[r2SCAN+rVV10] Fe2O3SeSi [Pbam]: largest site-resolved magnetic moment = 3.10 μB, magnetisation μ0M = 0.00 T, E(lowest non-FM order) − E(FM) = -52 meV per magnetic atom